| compound | case | method | remark | In 1s binding energy shift without final-state effects, relative to the In average in the defect-free film [eV] | ΔEB(In 1s, initial state) with respect to the same site in the defect-free cell [eV] |
|---|---|---|---|---|---|
| InGaZnO4 with an amorphous structure | In atom (bonded to 4 O; to 5 O without the defect; 3.09 Å from the defect) at an O vacancy holding one H (charge -1; as H on metal; the missing O was bonded to 1 In, 1 Ga and 2 Zn; nearest metals Ga at 1.7 Å, Zn at 2.0 Å, Zn at 2.4 Å, In at 3.1 Å and Ga at 3.2 Å) | r2SCAN | not checked against measurements; a learned potential made the glass; it may ionize in a larger cell; metals trap two of the electrons, and in HSE06 such forms are almost never as stable as charge +1; without the cell's charged background, about 0.2 eV higher per unit of positive charge; with the core hole its sign may differ | -0.03 | 0.30 |